Relaxed structures from a DFT study of the reaction N-AlCl2* + NH3 + NH3 → N-AlCl(NH2)* + NH3·HCl (co-reactant's ligand exchange; following N-H* + AlCl3 → N-AlCl2* + HCl; the grafted Al is bonded to one N and two NH2 of the surface) on β-Si3N4(0001) with 6.0 NH2 and 6.0 NH per nm²

They can include metastable forms and reference structures, such as a clean host or a free molecule. Learned potentials proposed many of the starting structures, and made any amorphous part.

A slab (AlCl2H44N69Si45), relaxed in r2SCAN+rVV10 with the first 60 atoms held:
161
Lattice="13.1581 0 0 -6.5791 11.3953 0 0 0 27.5" pbc="T T F"
H 10.907 0.976 6
H 6.859 1.361 6
H 1.971 1.461 6
H 4.328 4.775 6
H 0.28 5.159 6
H 8.55 5.26 6
H -2.251 8.573 6
H 6.859 8.958 6
H 1.971 9.058 6
H 4.546 1.866 6.36
H -0.657 2.727 6.36
H 9.268 3.005 6.359
H -2.033 5.664 6.36
H 5.922 6.525 6.36
H 2.69 6.803 6.359
H 4.546 9.463 6.36
H -0.657 10.323 6.36
H -3.89 10.602 6.359
N 8.772 0 7.197
Si 10.487 0.212 7.197
Si 7.731 1.378 7.197
Si 1.52 2.207 7.197
N -0.203 2.392 7.197
N 4.609 2.426 7.197
N 8.752 2.779 7.197
N 2.193 3.798 7.197
Si 3.908 4.011 7.197
Si 1.152 5.177 7.197
Si 8.099 6.006 7.197
N -1.97 6.225 7.197
N 6.376 6.19 7.197
N 2.173 6.577 7.197
N -4.386 7.597 7.197
Si -2.672 7.809 7.197
Si 7.731 8.975 7.197
Si 1.52 9.804 7.197
N -0.203 9.989 7.197
N 4.609 10.023 7.197
N -4.406 10.375 7.197
N 4.386 0 8.649
N 10.985 1.02 8.649
N 1.97 1.372 8.649
N 6.782 1.406 8.649
Si 5.059 1.591 8.649
Si -1.152 2.42 8.649
Si 9.251 3.586 8.649
N -2.193 3.798 8.649
N 4.406 4.818 8.649
N 0.203 5.205 8.649
N 8.549 5.171 8.649
Si -1.52 5.39 8.649
Si 5.427 6.218 8.649
Si 2.672 7.384 8.649
N 4.386 7.597 8.649
N -2.173 8.617 8.649
N 1.97 8.969 8.649
N 6.782 9.003 8.649
Si 5.059 9.188 8.649
Si -1.152 10.017 8.649
Si -3.908 11.183 8.649
N 8.772 0.001 10.117
Si 10.492 0.205 10.091
Si 7.742 1.393 10.096
Si 1.51 2.206 10.102
N -0.212 2.404 10.085
N 4.61 2.404 10.088
N 8.753 2.802 10.095
N 2.193 3.798 10.128
Si 3.914 3.997 10.11
Si 1.157 5.186 10.104
Si 8.084 6.01 10.104
N -1.961 6.216 10.095
N 6.356 6.194 10.105
N 2.186 6.589 10.098
N -4.389 7.602 10.135
Si -2.666 7.798 10.105
Si 7.731 8.987 10.101
Si 1.511 9.808 10.092
N -0.216 9.969 10.103
N 4.61 10.011 10.099
N -4.402 10.386 10.098
N 10.979 1.038 11.514
N 6.792 1.397 11.539
Si 5.075 1.544 11.525
Si -1.16 2.427 11.541
N 1.986 8.981 11.542
N 1.96 1.368 11.551
Si 9.243 3.616 11.557
N -2.194 3.813 11.646
N 4.404 4.791 11.576
N 0.218 5.24 11.561
N 8.537 5.195 11.561
Si -1.505 5.398 11.563
Si 5.408 6.199 11.568
Si 2.677 7.396 11.554
N -2.172 8.585 11.573
N 6.775 9.01 11.552
Si 5.05 9.223 11.588
Si -1.141 9.972 11.578
Si -3.914 11.188 11.564
N 4.388 7.606 11.681
N -2.186 11.351 11.654
N -0.14 2.434 12.908
N 4.563 2.389 12.887
N 8.721 2.764 12.938
N 6.413 6.197 12.948
Si 10.497 0.275 12.986
Si 7.71 1.392 13.007
Si 1.55 2.213 13.015
Si 3.918 3.947 13.036
Si 1.153 5.159 13.022
Si 8.103 5.996 13.039
N -2.032 6.253 12.95
N 2.178 6.539 12.955
Si -2.703 7.821 13.036
Si 7.698 8.954 12.995
Si 1.606 9.852 12.977
N -0.106 9.969 12.969
N 4.569 10.09 12.975
N -4.44 10.323 12.957
N 8.785 0.046 13.142
N 2.202 3.805 13.153
N 8.739 7.601 13.206
H 4.216 1.773 13.617
H 9.5 2.667 13.597
H -0.483 3.099 13.6
H -2.426 5.61 13.636
H 2.929 6.518 13.642
H -3.675 10.259 13.63
H -0.438 10.675 13.63
H 5.923 6.481 13.791
N 10.875 1.303 14.319
N 6.722 1.275 14.421
N 2.115 1.414 14.427
N 0.159 5.082 14.428
N -2.276 8.742 14.432
N 2.323 9.058 14.418
H 11.857 1.484 14.467
N 8.657 5.187 14.452
H 2.016 8.093 14.519
N 6.631 9.078 14.458
H 1.834 0.472 14.642
H 6.047 2.006 14.596
H 8.4 4.222 14.593
N 4.449 4.426 14.581
H -0.502 5.827 14.59
H -1.299 8.952 14.574
Al 4.49 9.195 14.587
H 5.426 4.637 14.716
H 6.792 10.007 14.846
H 3.897 5.052 15.142
H 10.479 0.965 15.187
H 6.95 8.429 15.174
H 7.242 1.063 15.263
H 2.238 1.983 15.251
H 0.634 4.812 15.278
H 8.634 5.718 15.311
H -2.72 8.451 15.291
H 2.032 9.557 15.256
Cl 4.488 7.239 15.584
Cl 4.481 10.402 16.424

A slab (AlCl2H50N71Si45), relaxed in r2SCAN+rVV10 with the first 60 atoms held:
169
Lattice="13.1581 0 0 -6.5791 11.3953 0 0 0 27.5" pbc="T T F"
H 10.907 0.976 6
H 6.859 1.361 6
H 1.971 1.461 6
H 4.328 4.775 6
H 0.28 5.159 6
H 8.55 5.26 6
H -2.251 8.573 6
H 6.859 8.958 6
H 1.971 9.058 6
H 4.546 1.866 6.36
H -0.657 2.727 6.36
H 9.268 3.005 6.359
H -2.033 5.664 6.36
H 5.922 6.525 6.36
H 2.69 6.803 6.359
H 4.546 9.463 6.36
H -0.657 10.323 6.36
H -3.89 10.602 6.359
N 8.772 0 7.197
Si 10.487 0.212 7.197
Si 7.731 1.378 7.197
Si 1.52 2.207 7.197
N -0.203 2.392 7.197
N 4.609 2.426 7.197
N 8.752 2.779 7.197
N 2.193 3.798 7.197
Si 3.908 4.011 7.197
Si 1.152 5.177 7.197
Si 8.099 6.006 7.197
N -1.97 6.225 7.197
N 6.376 6.19 7.197
N 2.173 6.577 7.197
N -4.386 7.597 7.197
Si -2.672 7.809 7.197
Si 7.731 8.975 7.197
Si 1.52 9.804 7.197
N -0.203 9.989 7.197
N 4.609 10.023 7.197
N -4.406 10.375 7.197
N 4.386 0 8.649
N 10.985 1.02 8.649
N 1.97 1.372 8.649
N 6.782 1.406 8.649
Si 5.059 1.591 8.649
Si -1.152 2.42 8.649
Si 9.251 3.586 8.649
N -2.193 3.798 8.649
N 4.406 4.818 8.649
N 0.203 5.205 8.649
N 8.549 5.171 8.649
Si -1.52 5.39 8.649
Si 5.427 6.218 8.649
Si 2.672 7.384 8.649
N 4.386 7.597 8.649
N -2.173 8.617 8.649
N 1.97 8.969 8.649
N 6.782 9.003 8.649
Si 5.059 9.188 8.649
Si -1.152 10.017 8.649
Si -3.908 11.183 8.649
N 8.772 0.001 10.118
Si 10.491 0.205 10.091
Si 7.742 1.393 10.097
Si 1.51 2.206 10.102
N -0.212 2.404 10.085
N 4.609 2.403 10.088
N 8.753 2.802 10.096
N 2.193 3.798 10.13
Si 3.914 3.997 10.11
Si 1.158 5.186 10.103
Si 8.083 6.011 10.104
N -1.961 6.217 10.095
N 6.355 6.193 10.106
N 2.186 6.587 10.096
N -4.389 7.602 10.134
Si -2.667 7.8 10.106
Si 7.73 8.987 10.102
Si 1.511 9.807 10.093
N -0.216 9.97 10.103
N 4.609 10.011 10.098
N -4.401 10.385 10.097
N 10.979 1.039 11.514
N 6.791 1.4 11.541
Si 5.072 1.541 11.524
Si -1.161 2.428 11.539
N 1.985 8.979 11.541
N 1.96 1.365 11.551
Si 9.245 3.619 11.556
N -2.193 3.815 11.646
N 4.408 4.786 11.576
N 0.218 5.238 11.56
N 8.535 5.196 11.562
Si -1.505 5.401 11.564
Si 5.409 6.198 11.57
Si 2.677 7.395 11.551
N -2.171 8.586 11.573
N 6.773 9.013 11.55
Si 5.05 9.223 11.589
Si -1.138 9.97 11.582
Si -3.913 11.184 11.564
N 4.389 7.604 11.684
N -2.184 11.348 11.655
N -0.142 2.433 12.909
N 4.556 2.381 12.889
N 8.73 2.766 12.938
N -2.033 6.258 12.95
N 2.189 6.522 12.947
Si 10.496 0.273 12.985
Si 7.715 1.395 13.004
Si 1.547 2.206 13.013
Si 3.917 3.943 13.033
Si 1.154 5.151 13.018
Si 8.105 6.003 13.039
N 6.413 6.194 12.952
Si -2.707 7.825 13.037
Si 7.688 8.958 13.002
Si 1.617 9.847 12.985
N -0.099 9.964 12.97
N 4.562 10.09 12.974
N -4.441 10.323 12.955
N 8.784 0.05 13.145
N 2.202 3.797 13.157
N 8.735 7.608 13.199
H 4.191 1.764 13.611
H 9.511 2.666 13.594
H -0.48 3.105 13.597
H -2.427 5.617 13.637
H 2.95 6.483 13.62
H -3.68 10.265 13.632
H -0.446 10.633 13.658
H 5.942 6.541 13.782
N 10.881 1.292 14.327
N 6.738 1.337 14.442
N 2.109 1.405 14.429
N 0.156 5.081 14.422
H 2.072 8.048 14.402
N -2.281 8.736 14.442
N 2.341 9.032 14.4
N 6.614 9.094 14.443
H 11.863 1.483 14.461
H 6.045 2.072 14.519
N 8.663 5.206 14.46
H 1.815 0.467 14.645
H 8.403 4.242 14.608
N 4.456 4.432 14.574
H -0.504 5.829 14.576
H -1.301 8.891 14.631
Al 4.449 9.183 14.585
H 5.427 4.694 14.674
H 6.707 10.068 14.735
H 3.894 5.055 15.129
H 10.5 0.936 15.194
H 7.012 8.556 15.225
H 1.903 9.434 15.247
H 7.337 1.362 15.261
H 2.213 1.98 15.252
H 0.632 4.822 15.275
H 8.605 5.758 15.304
H -2.783 8.466 15.277
Cl 4.456 7.23 15.614
H 0.145 10.957 16.229
Cl 4.512 10.388 16.454
N 0.802 10.304 16.644
H 1.578 10.836 17.023
H 6.761 7.069 17.197
N 7.315 7.918 17.19
H 0.342 9.852 17.425
H 6.667 8.654 17.457
H 7.998 7.84 17.934

A slab (AlCl2H50N71Si45), relaxed in r2SCAN+rVV10 with the first 60 atoms held:
169
Lattice="13.1581 0 0 -6.5791 11.3953 0 0 0 27.5" pbc="T T F"
H 10.907 0.976 6
H 6.859 1.361 6
H 1.971 1.461 6
H 4.328 4.775 6
H 0.28 5.159 6
H 8.55 5.26 6
H -2.251 8.573 6
H 6.859 8.958 6
H 1.971 9.058 6
H 4.546 1.866 6.36
H -0.657 2.727 6.36
H 9.268 3.005 6.359
H -2.033 5.664 6.36
H 5.922 6.525 6.36
H 2.69 6.803 6.359
H 4.546 9.463 6.36
H -0.657 10.323 6.36
H -3.89 10.602 6.359
N 8.772 0 7.197
Si 10.487 0.212 7.197
Si 7.731 1.378 7.197
Si 1.52 2.207 7.197
N -0.203 2.392 7.197
N 4.609 2.426 7.197
N 8.752 2.779 7.197
N 2.193 3.798 7.197
Si 3.908 4.011 7.197
Si 1.152 5.177 7.197
Si 8.099 6.006 7.197
N -1.97 6.225 7.197
N 6.376 6.19 7.197
N 2.173 6.577 7.197
N -4.386 7.597 7.197
Si -2.672 7.809 7.197
Si 7.731 8.975 7.197
Si 1.52 9.804 7.197
N -0.203 9.989 7.197
N 4.609 10.023 7.197
N -4.406 10.375 7.197
N 4.386 0 8.649
N 10.985 1.02 8.649
N 1.97 1.372 8.649
N 6.782 1.406 8.649
Si 5.059 1.591 8.649
Si -1.152 2.42 8.649
Si 9.251 3.586 8.649
N -2.193 3.798 8.649
N 4.406 4.818 8.649
N 0.203 5.205 8.649
N 8.549 5.171 8.649
Si -1.52 5.39 8.649
Si 5.427 6.218 8.649
Si 2.672 7.384 8.649
N 4.386 7.597 8.649
N -2.173 8.617 8.649
N 1.97 8.969 8.649
N 6.782 9.003 8.649
Si 5.059 9.188 8.649
Si -1.152 10.017 8.649
Si -3.908 11.183 8.649
N 8.771 0.001 10.116
Si 10.49 0.206 10.09
Si 7.742 1.393 10.096
Si 1.511 2.207 10.102
N -0.212 2.404 10.086
N 4.611 2.404 10.088
N 8.753 2.802 10.096
N 2.193 3.799 10.126
Si 3.913 3.997 10.109
Si 1.158 5.186 10.103
Si 8.084 6.01 10.104
N -1.961 6.216 10.095
N 6.355 6.192 10.105
N 2.185 6.59 10.099
N -4.388 7.601 10.131
Si -2.666 7.799 10.105
Si 7.732 8.986 10.099
Si 1.511 9.808 10.093
N -0.216 9.97 10.104
N 4.609 10.012 10.098
N -4.403 10.386 10.099
N 10.975 1.041 11.513
N 6.792 1.398 11.54
Si 5.073 1.542 11.526
Si -1.16 2.426 11.54
N 1.989 8.983 11.544
N 6.773 8.999 11.545
N 1.964 1.371 11.55
Si 9.243 3.616 11.557
N -2.194 3.813 11.649
N 4.404 4.791 11.575
N 0.217 5.237 11.559
N 8.538 5.195 11.56
Si -1.505 5.399 11.563
Si 5.408 6.198 11.568
Si 2.675 7.396 11.557
N -2.172 8.587 11.571
Si 5.052 9.222 11.585
Si -1.142 9.972 11.581
Si -3.919 11.186 11.568
N 4.388 7.605 11.687
N -2.188 11.35 11.658
N -0.142 2.423 12.911
N 4.563 2.388 12.889
N 8.719 2.768 12.942
N 6.415 6.187 12.949
N -2.027 6.26 12.949
Si 10.498 0.274 12.985
Si 7.711 1.392 13.007
Si 1.548 2.207 13.017
Si 3.914 3.945 13.031
Si 1.15 5.155 13.019
Si 8.107 5.999 13.036
N 2.168 6.541 12.957
Si -2.704 7.827 13.035
Si 7.691 8.951 12.992
Si 1.609 9.851 12.981
N -0.104 9.963 12.97
N 4.582 10.096 12.972
N -4.467 10.33 12.954
N 8.786 0.048 13.141
N 2.2 3.804 13.146
N 8.741 7.602 13.191
H 4.206 1.768 13.612
H 9.497 2.674 13.602
H -0.489 3.085 13.604
H -2.416 5.617 13.637
H -0.444 10.655 13.641
H 2.913 6.529 13.65
H -3.752 10.333 13.68
H 5.928 6.484 13.788
N 10.88 1.286 14.331
N 6.724 1.277 14.423
N 2.116 1.433 14.441
N 0.151 5.071 14.422
N -2.284 8.734 14.441
N 2.339 9.073 14.422
H 11.865 1.452 14.486
N 8.658 5.207 14.461
H 2.034 8.111 14.547
N 6.632 9.03 14.458
H 6.044 2.007 14.588
H 8.412 4.245 14.635
N 4.449 4.421 14.581
H -0.501 5.822 14.594
H -1.309 8.916 14.622
Al 4.563 9.205 14.581
H 5.43 4.633 14.69
H 1.768 0.546 14.775
H 6.925 9.904 14.916
H 3.912 5.079 15.12
H 6.959 8.325 15.122
H 10.471 0.948 15.192
H 2.309 2.065 15.205
H 7.25 1.081 15.265
H 0.609 4.766 15.268
H 8.699 5.77 15.298
H -2.785 8.478 15.28
H 2.061 9.589 15.255
Cl 4.445 7.24 15.597
Cl 4.526 10.379 16.466
N -5.081 10.605 16.611
H -5.028 9.626 16.88
H 6.906 6.624 16.963
H -4.248 11.067 16.957
H -5.879 10.997 17.1
N 7.265 7.512 17.297
H 6.435 8.038 17.556
H 7.769 7.317 18.155

A slab (AlCl2H50N71Si45), relaxed in r2SCAN+rVV10 with the first 60 atoms held:
169
Lattice="13.1581 0 0 -6.5791 11.3953 0 0 0 27.5" pbc="T T F"
H 10.907 0.976 6
H 6.859 1.361 6
H 1.971 1.461 6
H 4.328 4.775 6
H 0.28 5.159 6
H 8.55 5.26 6
H -2.251 8.573 6
H 6.859 8.958 6
H 1.971 9.058 6
H 4.546 1.866 6.36
H -0.657 2.727 6.36
H 9.268 3.005 6.359
H -2.033 5.664 6.36
H 5.922 6.525 6.36
H 2.69 6.803 6.359
H 4.546 9.463 6.36
H -0.657 10.323 6.36
H -3.89 10.602 6.359
N 8.772 0 7.197
Si 10.487 0.212 7.197
Si 7.731 1.378 7.197
Si 1.52 2.207 7.197
N -0.203 2.392 7.197
N 4.609 2.426 7.197
N 8.752 2.779 7.197
N 2.193 3.798 7.197
Si 3.908 4.011 7.197
Si 1.152 5.177 7.197
Si 8.099 6.006 7.197
N -1.97 6.225 7.197
N 6.376 6.19 7.197
N 2.173 6.577 7.197
N -4.386 7.597 7.197
Si -2.672 7.809 7.197
Si 7.731 8.975 7.197
Si 1.52 9.804 7.197
N -0.203 9.989 7.197
N 4.609 10.023 7.197
N -4.406 10.375 7.197
N 4.386 0 8.649
N 10.985 1.02 8.649
N 1.97 1.372 8.649
N 6.782 1.406 8.649
Si 5.059 1.591 8.649
Si -1.152 2.42 8.649
Si 9.251 3.586 8.649
N -2.193 3.798 8.649
N 4.406 4.818 8.649
N 0.203 5.205 8.649
N 8.549 5.171 8.649
Si -1.52 5.39 8.649
Si 5.427 6.218 8.649
Si 2.672 7.384 8.649
N 4.386 7.597 8.649
N -2.173 8.617 8.649
N 1.97 8.969 8.649
N 6.782 9.003 8.649
Si 5.059 9.188 8.649
Si -1.152 10.017 8.649
Si -3.908 11.183 8.649
N 8.772 0.001 10.118
Si 10.492 0.206 10.091
Si 7.742 1.393 10.096
Si 1.509 2.206 10.102
N -0.213 2.404 10.086
N 4.61 2.404 10.089
N 8.752 2.802 10.096
N 2.193 3.798 10.126
Si 3.913 3.996 10.107
Si 1.156 5.186 10.106
Si 8.084 6.01 10.104
N -1.962 6.216 10.095
N 6.356 6.196 10.104
N 2.187 6.588 10.097
N -4.389 7.602 10.137
Si -2.666 7.798 10.105
Si 7.731 8.987 10.101
Si 1.511 9.808 10.092
N -0.216 9.969 10.103
N 4.61 10.011 10.099
N -4.402 10.385 10.098
N 10.981 1.038 11.515
N 6.792 1.397 11.54
Si 5.074 1.544 11.527
Si -1.161 2.43 11.542
N 1.987 8.979 11.541
N 1.958 1.366 11.552
Si 9.242 3.616 11.557
N -2.197 3.814 11.645
N 4.41 4.791 11.569
N 0.217 5.24 11.561
N 8.531 5.194 11.562
Si -1.504 5.399 11.563
Si 5.409 6.201 11.565
Si 2.676 7.393 11.554
N -2.173 8.587 11.573
N 6.774 9.012 11.553
Si 5.05 9.223 11.589
Si -1.141 9.972 11.579
Si -3.915 11.188 11.564
N 4.389 7.606 11.683
N -2.186 11.351 11.656
N -0.144 2.441 12.911
N 4.561 2.389 12.892
N 8.721 2.762 12.939
N 6.413 6.201 12.948
N -2.038 6.255 12.947
Si 10.498 0.275 12.987
Si 7.712 1.388 13.006
Si 1.544 2.215 13.014
Si 3.91 3.948 13.02
Si 1.145 5.158 13.033
Si 8.105 5.998 13.039
N 2.179 6.535 12.953
Si -2.704 7.822 13.036
Si 7.698 8.957 12.996
Si 1.608 9.849 12.976
N -0.105 9.968 12.968
N 4.568 10.089 12.977
N -4.439 10.323 12.957
N 8.786 0.043 13.143
N 2.203 3.803 13.138
N 8.737 7.604 13.211
H 4.183 1.77 13.606
H 9.502 2.661 13.596
H -0.469 3.125 13.597
H -2.414 5.612 13.641
H 2.928 6.513 13.641
H -3.677 10.264 13.633
H -0.436 10.671 13.632
H 5.938 6.549 13.775
N 10.873 1.304 14.319
N 6.723 1.27 14.421
N 2.107 1.412 14.429
N 0.17 5.069 14.439
N -2.273 8.743 14.433
N 2.323 9.047 14.415
H 11.851 1.518 14.453
N 8.655 5.187 14.452
H 2.013 8.081 14.505
N 6.627 9.083 14.458
H 1.79 0.475 14.618
H 6.05 2.007 14.583
H 8.404 4.22 14.59
N 4.451 4.458 14.562
H 5.41 4.763 14.644
H -0.498 5.81 14.589
H -1.292 8.934 14.572
Al 4.479 9.194 14.589
H 6.773 10.023 14.83
H 3.863 5.081 15.092
H 10.491 0.964 15.192
H 6.96 8.453 15.184
H 7.25 1.081 15.264
H 2.121 1.979 15.268
H 0.697 4.859 15.291
H 8.639 5.716 15.312
H -2.709 8.433 15.291
H 2.025 9.54 15.255
Cl 4.499 7.244 15.616
H 4.32 2.889 16.014
H 4.117 1.321 16.435
Cl 4.461 10.402 16.427
N 4.057 2.27 16.785
N 1.916 4.616 17.012
H 2.501 3.782 17.074
H 2.529 5.413 17.156
H 4.762 2.367 17.507
H 1.294 4.593 17.813

A slab (AlCl2H50N71Si45), relaxed in r2SCAN+rVV10 with the first 60 atoms held:
169
Lattice="13.1581 0 0 -6.5791 11.3953 0 0 0 27.5" pbc="T T F"
H 10.907 0.976 6
H 6.859 1.361 6
H 1.971 1.461 6
H 4.328 4.775 6
H 0.28 5.159 6
H 8.55 5.26 6
H -2.251 8.573 6
H 6.859 8.958 6
H 1.971 9.058 6
H 4.546 1.866 6.36
H -0.657 2.727 6.36
H 9.268 3.005 6.359
H -2.033 5.664 6.36
H 5.922 6.525 6.36
H 2.69 6.803 6.359
H 4.546 9.463 6.36
H -0.657 10.323 6.36
H -3.89 10.602 6.359
N 8.772 0 7.197
Si 10.487 0.212 7.197
Si 7.731 1.378 7.197
Si 1.52 2.207 7.197
N -0.203 2.392 7.197
N 4.609 2.426 7.197
N 8.752 2.779 7.197
N 2.193 3.798 7.197
Si 3.908 4.011 7.197
Si 1.152 5.177 7.197
Si 8.099 6.006 7.197
N -1.97 6.225 7.197
N 6.376 6.19 7.197
N 2.173 6.577 7.197
N -4.386 7.597 7.197
Si -2.672 7.809 7.197
Si 7.731 8.975 7.197
Si 1.52 9.804 7.197
N -0.203 9.989 7.197
N 4.609 10.023 7.197
N -4.406 10.375 7.197
N 4.386 0 8.649
N 10.985 1.02 8.649
N 1.97 1.372 8.649
N 6.782 1.406 8.649
Si 5.059 1.591 8.649
Si -1.152 2.42 8.649
Si 9.251 3.586 8.649
N -2.193 3.798 8.649
N 4.406 4.818 8.649
N 0.203 5.205 8.649
N 8.549 5.171 8.649
Si -1.52 5.39 8.649
Si 5.427 6.218 8.649
Si 2.672 7.384 8.649
N 4.386 7.597 8.649
N -2.173 8.617 8.649
N 1.97 8.969 8.649
N 6.782 9.003 8.649
Si 5.059 9.188 8.649
Si -1.152 10.017 8.649
Si -3.908 11.183 8.649
N 8.772 0.001 10.112
Si 10.49 0.206 10.09
Si 7.742 1.393 10.095
Si 1.51 2.206 10.102
N -0.212 2.405 10.087
N 4.609 2.404 10.089
N 8.753 2.802 10.096
N 2.193 3.798 10.129
Si 3.914 3.997 10.109
Si 1.157 5.186 10.104
Si 8.084 6.011 10.104
N -1.962 6.215 10.096
N 6.355 6.193 10.106
N 2.186 6.588 10.098
N -4.389 7.602 10.132
Si -2.666 7.798 10.105
Si 7.732 8.987 10.099
Si 1.511 9.809 10.091
N -0.216 9.969 10.103
N 4.609 10.012 10.098
N -4.402 10.386 10.098
N 10.976 1.04 11.513
N 6.792 1.398 11.535
Si 5.076 1.543 11.526
Si -1.161 2.427 11.543
N 1.99 8.982 11.54
N 6.773 9.008 11.546
N 1.961 1.367 11.552
Si 9.239 3.615 11.559
N 4.402 4.792 11.574
N 0.217 5.235 11.562
N 8.536 5.195 11.561
Si -1.507 5.397 11.565
Si 5.407 6.199 11.568
Si 2.676 7.396 11.554
N -2.172 8.585 11.572
Si 5.051 9.224 11.587
Si -1.139 9.969 11.58
Si -3.913 11.186 11.566
N -2.197 3.812 11.652
N 4.388 7.607 11.687
N -2.185 11.349 11.658
N -0.143 2.425 12.914
N 4.568 2.393 12.887
N 8.706 2.772 12.943
Si 10.491 0.275 12.981
Si 7.704 1.39 13.008
Si 1.549 2.211 13.015
Si 3.917 3.947 13.033
Si 1.152 5.159 13.021
Si 8.105 5.998 13.038
N 6.413 6.193 12.95
N -2.029 6.256 12.953
N 2.173 6.541 12.955
Si -2.704 7.822 13.035
Si 7.693 8.95 12.991
Si 1.611 9.85 12.977
N -0.103 9.954 12.97
N 4.573 10.095 12.973
N -4.445 10.321 12.956
N 8.781 0.049 13.126
N 2.202 3.804 13.155
N 8.739 7.602 13.193
H 4.242 1.778 13.626
H 9.477 2.684 13.61
H -0.488 3.084 13.611
H -2.424 5.615 13.64
H 2.917 6.528 13.649
H -3.682 10.257 13.631
H -0.442 10.65 13.638
H 5.937 6.518 13.786
N 10.862 1.287 14.331
N 6.726 1.251 14.418
N 2.115 1.412 14.43
N 0.163 5.085 14.433
N -2.291 8.74 14.438
N 2.339 9.094 14.432
N 6.621 9.065 14.44
H 11.843 1.451 14.51
N 8.657 5.208 14.465
H 2.036 8.13 14.549
H 1.827 0.473 14.647
H 8.385 4.25 14.627
N 4.456 4.434 14.576
H -0.498 5.831 14.588
H -1.318 8.938 14.618
Al 4.497 9.192 14.58
H 6.078 1.98 14.676
H 5.432 4.671 14.679
H 6.748 10.025 14.764
H 3.906 5.076 15.12
H 7.174 0.822 15.216
H 10.426 0.964 15.184
H 7.011 8.492 15.201
H 1.973 9.618 15.238
H 2.231 1.987 15.251
H 0.658 4.842 15.28
H 8.608 5.773 15.301
H -2.785 8.471 15.278
Cl 4.41 7.245 15.624
Cl 4.649 10.392 16.462
N 1.283 10.541 17.027
H 6.808 6.923 17.181
N 7.319 7.798 17.151
H 2.274 10.597 17.253
H 6.64 8.509 17.411
H 0.84 11.359 17.428
H 0.915 9.744 17.535
H 8.014 7.768 17.887
